Computed values

B2NAs (space group Pm) | GFN1-xTB (tight binding) | density of states N(E) averaged over approximately EF ± 0.4 eV 0.179 states/eV per atom
La3TiSc2O9 (space group Cmmm) | LAK | density of states N(E) averaged over approximately EF ± 0.4 eV 0.348 states/eV per atom | spin polarization near EF 38.78 % | highest spin moment of any atom 0.528 Bohr magnetons
CuFe2Co2Ni7 (space group P-4m2), +1.12% shear strain between [110] and [001] | DFT (PBEsol) | density of states N(E) averaged over approximately EF ± 0.4 eV 0.992 states/eV per atom | spin polarization near EF -55.16 % | highest spin moment of any atom 2.631 Bohr magnetons | strain-induced change in total energy 0.630 meV/atom | tangential stress 1.725 GPa
Nb3TaO8 (space group C222), +2% equibiaxial strain in (100) | revPBE (remark: doubtful) | density of states N(E) averaged over approximately EF ± 0.4 eV 0.230 states/eV per atom